compound; symmetry; functional; formation enthalpy [eV atom⁻¹]
lithium nickel iridium oxide LiNi16IrO18; Cm, monoclinic; r2SCAN+U; -1.22
Fe4SiBi2; I4/mcm, tetragonal; DFT (r2SCAN); 0.23